First-principles data

* ZrCu6Ga6 (C2/m, No. 12), neutral Cu vacancy (site 1 of 2), 26-atom cell: hybrid DFT (HSE06) density of states within about 0.4 eV of the Fermi level 0.229 states/eV per atom
* Sc3ZrSn2 (P-4m2), Nb substituting for Zr, 1 in 4: DFT (r2SCAN) density of states within about 0.4 eV of the Fermi level 0.722 states/eV per atom